{"compound": "KCdSbCl6", "space_group": "P312", "system": "neutral potassium self-interstitial (K_{i}), calculated in a cell of 27 atoms", "method": "hybrid DFT (HSE06)", "displacement d_max of the most displaced host atom [Å]": 0.484}
{"compound": "PdNi2Sn4", "space_group": "R-3m", "system": "neutral tin self-interstitial (Sn_{i}), calculated in a cell of 28 atoms", "method": "DFT (r2SCAN)", "displacement d_max of the most displaced host atom [Å]": 2.418}